WC predicts that RuIrNi2Al4 [R-3m] has a DOS near E_F (about ±0.4 eV) of 0.474 states/eV per atom.
PBEsol gives PrAuAl [Pnma] a DOS near E_F (about ±0.4 eV) of 2.454 states/eV per atom, a spin polarisation in the vicinity of the Fermi level of 71.61 % and a maximum site-projected spin moment of 2.094 μB.
HSE06 gives O on the N site (O_N) (next to 3 Ta and 3 W) in TaW₃N₄ [P6̄m2] (1 in every 16 substituted) (remark: doubtful: the cells may differ in a second way, such as a distortion that only some of them made, so their differences needn't come from the stated change) a DOS near E_F (about ±0.4 eV) of 0.256 states/eV per atom.
r²SCAN predicts that Zr on the Ca site (Zr_Ca) in CaYNi₂As₂ [P3̄m1] (1 in every 4 substituted) has a DOS near E_F (about ±0.4 eV) of 0.440 states/eV per atom.
HSE06 predicts that a neutral Ta-on-Hf antisite (Ta_Hf) (site 2 of 2) in Hf₃Ta₂NbC₆ [P3̄m1] (simulation box of 36 atoms) has a DOS near E_F (about ±0.4 eV) of 0.228 states/eV per atom.
vdW-DF3-opt2 gives MgHf₄InC₂ [P6̄m2] a DOS near E_F (about ±0.4 eV) of 0.479 states/eV per atom.
vdW-DF-cx predicts that La₂Pd₃AuSb₄ [C222] has a DOS near E_F (about ±0.4 eV) of 0.378 states/eV per atom.
HSEsol predicts that I on the Te site (I_Te) in ZrInTe [P4/nmm] (1 in every 8 substituted) has a DOS near E_F (about ±0.4 eV) of 0.347 states/eV per atom.
HSE06 predicts that Hf₃Ta₄C₇ [P1̄] has a DOS near E_F (about ±0.4 eV) of 0.224 states/eV per atom.
PBEsol predicts that WRu₃Si₂ [P4/mmm] has a DOS near E_F (about ±0.4 eV) of 0.449 states/eV per atom.
r2SCAN+SOC predicts that a neutral La vacancy defect (Vac_La) (9-fold site) in La₈Ge₅Sb [I4̄] (simulation box of 28 atoms) (remark: doubtful) has a DOS near E_F (about ±0.4 eV) of 0.492 states/eV per atom.
r2SCAN+rVV10 gives NbMoCo₂Si₂ [Pmn2₁] a DOS near E_F (about ±0.4 eV) of 0.564 states/eV per atom and a mixing energy relative to NbCoSi and MoCoSi in the Pnma structure of -5.845 meV/atom.
HSE06 gives a neutral Ba vacancy defect (Vac_Ba) in BaIrGa₂ [P6₃/mmc] (simulation box of 32 atoms) a DOS near E_F (about ±0.4 eV) of 0.505 states/eV per atom.
r²SCAN predicts that a neutral In vacancy (site 5 of 5) in In12GaSn3 [P4/mmm] (32-atom cell) has a DOS near E_F (about ±0.4 eV) of 0.480 states/eV per atom.
SCAN+rVV10 gives Nb on the vanadium site (Nb_V) in spinel Mg₂VO₄ (1 in every 4 substituted) a DOS near E_F (about ±0.4 eV) of 0.215 states/eV per atom, a spin polarisation in the vicinity of the Fermi level of 99.99 %, a cell spin magnetic moment of 4 μB and a maximum site-projected spin moment of 1.286 μB.
HSE06 predicts that Ir substituting for Pt in WPt2 [Immm] (1 in 18) has a DOS near E_F (about ±0.4 eV) of 0.399 states/eV per atom.
HSE06 gives La₂Ir₄AlSn₃ [P4̄m2] a DOS near E_F (about ±0.4 eV) of 0.501 states/eV per atom.
r2SCAN+SOC gives Li on the Ag site (Li_Ag) in AgAl₆ [R3̄m] (1 in every 4 substituted) a DOS near E_F (about ±0.4 eV) of 0.319 states/eV per atom.
r²SCAN gives a neutral Zr vacancy (3-fold site) in Zr4InN3 [P63/mmc] (48-atom cell) a DOS near E_F (about ±0.4 eV) of 0.312 states/eV per atom.
r²SCAN gives Li on the Cu site (Li_Cu) in T′-phase lanthanum copper oxide (1 in every 5 substituted) (remark: doubtful: the average over energy may be far from the value at the Fermi level itself, and can even change the other way) a DOS near E_F (about ±0.4 eV) of 0.223 states/eV per atom.
vdW-DF-cx gives a neutral N vacancy defect (Vac_N) (5-fold site) in Hf₃Zr₃TaN₈ [R3̄m] (simulation box of 30 atoms) a DOS near E_F (about ±0.4 eV) of 0.286 states/eV per atom.
HSE06 gives P on the Ge site (P_Ge) in GeSi₆C [R3m] (1 in every 4 substituted) a DOS near E_F (about ±0.4 eV) of 0.092 states/eV per atom.
TASK predicts that NbWS₂Se₂ [P3m1] has a DOS near E_F (about ±0.4 eV) of 0.349 states/eV per atom.
PBEsol gives a neutral Sn-on-Pd antisite (site 2 of 3) in Pd5CuSn2 [Pbam] (32-atom cell) a DOS near E_F (about ±0.4 eV) of 0.413 states/eV per atom.